First-principles data

formula	symmetry	theory	remark	enthalpy of formation [eV per atom]
NbLuS₃O	C2, no. 5	r²SCAN	-	-1.86
AlGa₃In₃As₇	R3m, no. 160	LDA	doubtful: it includes the strain energy of another functional's geometry	-0.27
NbPO₅ (niobium oxyphosphate)	P4/nmm, no. 129	LDA	doubtful: it includes the strain energy of another functional's geometry	-2.86
Pb₂OFI	Cmme, no. 67	r²SCAN	-	-1.63